Computed values

Q: What does r2SCAN give for LaCo₂PbSi in I4mm?
A: The N(E) within ~0.2 eV of E_F is 0.605 states/eV per atom.

Task: estimate the optB86b-vdW result for MoWB in Cmcm.
Answer: N(E) within ~0.2 eV of E_F 0.421 states/eV per atom

Q: What does HSE06 give for YZnSn2 in P4/nmm (+1% biaxial strain in the (001) plane, other dimensions held)?
A: The N(E) within ~0.2 eV of E_F is 0.361 states/eV per atom, the ΔE vs. the undeformed cell is 2.089 meV atom⁻¹ and the mean in-plane normal stress in the tension-positive convention is 1.550 GPa.

Q: What does r2SCAN give for ordered Sn₀.₅Ge₂.₅Pb in R3m?
A: The N(E) within ~0.2 eV of E_F is 0.267 states/eV per atom.

Task: estimate the optB88-vdW result for MnIrTe in F4̄3m.
Answer: N(E) within ~0.2 eV of E_F 0.465 states/eV per atom, mean magnitude of the group velocity on the Fermi surface 4.263 10⁵ m/s, spin polarization near E_F 90.05 % and largest on-site spin moment 3.949 μB

Q: What does HSE06 give for W2TaAl in P42/mmc (remark: doubtful)?
A: The N(E) within ~0.2 eV of E_F is 0.286 states/eV per atom.

Task: estimate the AM05 result for Au3Pd2In in P-6m2.
Answer: N(E) within ~0.2 eV of E_F 0.392 states/eV per atom

Task: estimate the PBEsol result for TaMo₅ in P2/m (+2% uniaxial strain along [100]) (remark: doubtful: it relaxed to a cell whose proportions differ from the given one's by over 8%).
Answer: N(E) within ~0.2 eV of E_F 0.508 states/eV per atom, ΔE vs. the undeformed cell 5.570 meV atom⁻¹ and uniaxial stress σ (positive in tension) 5.559 GPa

Q: What does r2SCAN give for NbV₂Zn₃ in C2/m?
A: The N(E) within ~0.2 eV of E_F is 0.630 states/eV per atom.

Q: What does LDA give for Ni₂CuIn in P4/mmm?
A: The N(E) within ~0.2 eV of E_F is 0.340 states/eV per atom and the mean magnitude of the group velocity on the Fermi surface is 4.443 10⁵ m/s.

Q: What does HSE06 give for Li₂PtIn in F4̄3m?
A: The N(E) within ~0.2 eV of E_F is 0.301 states/eV per atom and the mean magnitude of the group velocity on the Fermi surface is 10.53 10⁵ m/s.

Task: estimate the r2SCAN result for CaAu2Ge2 in I4/mmm.
Answer: N(E) within ~0.2 eV of E_F 0.284 states/eV per atom

Task: estimate the r2SCAN result for CaAg₂Ga₃ in P6/mmm.
Answer: N(E) within ~0.2 eV of E_F 0.253 states/eV per atom, direction-averaged Drude plasma frequency 6.389 eV, in-plane Drude plasma frequency 6.348 eV, bare c-axis plasma frequency ω_p,c 6.470 eV, direction-averaged ρλ 13.09 10⁻¹⁶ Ω m² and ab-plane ρ × λ 13.26 10⁻¹⁶ Ω m²

Q: What does LDA give for Ni₃In₂Se₂ in R3̄m (at 4 GPa)?
A: The N(E) within ~0.2 eV of E_F is 0.527 states/eV per atom.

Task: estimate the HSE06 result for Ti2S in P63/mmc (on the lattice of Zr2S).
Answer: N(E) within ~0.2 eV of E_F 0.593 states/eV per atom

Task: estimate the HSEsol result for CuSnAs in P63mc.
Answer: N(E) within ~0.2 eV of E_F 0.280 states/eV per atom

Q: What does PBEsol give for Y₄GaPS₂ in P2/m?
A: The N(E) within ~0.2 eV of E_F is 0.297 states/eV per atom, the isotropic shear modulus μ (Hill approximation) is 49.81 GPa, the VRH Young's modulus is 124.9 GPa, the Hill-averaged Poisson ratio is 0.254, the polycrystalline longitudinal elastic wave velocity v_l is 5.526 km/s and the polycrystalline shear wave velocity is 3.174 km/s.

Task: estimate the AM05 result for rhombohedral LaFeO₃ (-2.4% biaxial strain in the (0001) plane).
Answer: N(E) within ~0.2 eV of E_F 0.615 states/eV per atom, spin polarization near E_F -58.01 % and largest on-site spin moment 2.865 μB
In experiments on unstrained LaFeO3 (Pnma), the ordered moment is 4.6 μB (for Fe).

Task: estimate the BLYP result for Ti₃Cu₂NiGaAl₂ in Amm2.
Answer: N(E) within ~0.2 eV of E_F 0.673 states/eV per atom

Task: estimate the HSE06 result for TiAg2 in Cmcm (on the lattice of TiCu2).
Answer: N(E) within ~0.2 eV of E_F 0.172 states/eV per atom

Task: estimate the r2SCAN result for Nb₂AlSiGe in Imm2.
Answer: N(E) within ~0.2 eV of E_F 0.436 states/eV per atom

Q: What does HSE12s give for Ta₃Pd₂ in I4/mmm?
A: The N(E) within ~0.2 eV of E_F is 0.529 states/eV per atom.

Q: What does optB88-vdW give for WAgNi₄ in F4̄3m?
A: The N(E) within ~0.2 eV of E_F is 1.038 states/eV per atom.

Task: estimate the LDA result for AgCuAl₂ in Pmmm.
Answer: N(E) within ~0.2 eV of E_F 0.328 states/eV per atom and mean magnitude of the group velocity on the Fermi surface 9.334 10⁵ m/s